First-principles data

formula & symmetry & theory & energy of mixing from AuSBr and AuSI in the P-1 structure [meV/atom] \\
\hline
Au$_{2}$S$_{2}$IBr & P1 & optB88-vdW & -2.534 \\